Simulation summary

According to r²SCAN+D3(BJ)-ATM, Rb₂AuCuSe₂ (rubidium gold copper selenide) (C2/m) (remark: without LO-TO splitting) has a top optical phonon of 312 cm-1.
According to BLYP+U, Be₃ZnS₃Se (P3m1) (remark: without LO-TO splitting) has a top optical phonon of 591 cm-1.
At the r²SCAN level, YSi2NbO8 (I-4) (remark: without LO-TO splitting) shows a top optical phonon of 873 cm-1.
At the GGA-PBEsol level, MgCd₂S₂Se (Imm2) (pressurized to 1 GPa) (remark: without LO-TO splitting) shows a top optical phonon of 343 cm-1.
At the r²SCAN level, AgAlSiO₄ (I4̄) (remark: without LO-TO splitting) shows a top optical phonon of 975 cm-1.
At the r²SCAN level, Ba₂ReH₇ (barium rhenium hydride) (Cm) ((001) in-plane biaxial strain of -0.8%) (remark: without LO-TO splitting) shows a top optical phonon of 2023 cm-1.
At the HSE level, CaRu₂Ge₂ (calcium ruthenium germanide) (I4/mmm) (remark: without LO-TO splitting) shows a top optical phonon of 297 cm-1.
According to GGA-PBEsol, Ba₂CuAgN (barium copper silver nitride) (P4/mmm) (remark: without LO-TO splitting) has a top optical phonon of 649 cm-1.